Computed values

HSE06-D3(BJ)//r2SCAN+rVV10 gives the etch step (*O)2SiF2 + HF(g) + NH3(g) → (*O)SiF3 + *OH + NH3(g) (HF breaking the Si-O back bond, with NH3 as the proton's relay; once the site has reacted with 1 HF) on OH-covered amorphous SiO2 (4.1 nm⁻²) (at a site where one Si atom starts bonded to F at 1.57, F at 1.57, O at 1.61, O at 1.61 Å, 1.45 nm² cell) (remark: r2SCAN+rVV10 missed its lab check on barriers; a better way to the gas may need less; one patch of a glass that a learned potential made; one site of one small amorphous model; the surface is metastable, as it has a lower form) an overall energy barrier, desorption included (largest energy rise from any state to any later state) of 1.25 eV.

r2SCAN+rVV10 predicts that the etch step (*As)2(*AsBr)GaBr → the surface without it + GaBr(g) (GaBr leaving; once the site has reacted with 1 Br2) on pristine GaAs(110) (1.35 nm² cell) (remark: not checked against measurements; a spin crossing wasn't calculated; it's only for a move to another site; the saddle may be that of another motion) has an overall activation energy (maximum energy rise from any state to any later state, desorption included) of 2.73 eV.

HSE06-D3(BJ)//r2SCAN+rVV10 with a ωB97M-V cluster correction predicts that the reaction N-SiH2(NHtBu)* + H → N-SiH2* + tBuNH2 (ligand's removal by a hydrogen atom; following N-H* + SiH2(NHtBu)2 → N-SiH2(NHtBu)* + tBuNH2; the grafted Si is bonded to one NH of the surface) on β-Si3N4(0001) functionalized with 6.0 NH2 and 6.0 NH per square nanometer (1.50 nm² cell) (remark: not checked against measurements; includes a rearrangement after desorption; the saddle covers only part of the step) has an overall activation energy (maximum energy increase from any state to any later state, including desorption) of 0.57 eV.

RPBE//r2SCAN+rVV10 gives the reaction O-H* + O-W(NtBu)2(NMe2)* → (O)2W(NtBu)2* + HNMe2 (later ligand exchange; following O-H* + W(NtBu)2(NMe2)2 → O-W(NtBu)2(NMe2)* + HNMe2; the grafted W is bonded to one O and two OH of the surface) on hydroxylated α-Al2O3(0001), with 15.3 bridging OH per nm² (1.37 nm² cell) (remark: r2SCAN+rVV10 missed its lab check on barriers; other bonds change too; the path ends above the lowest product, and the step's own rise may be far lower) an overall activation energy (maximum energy increase from any state to any later state, including desorption) of 0.27 eV.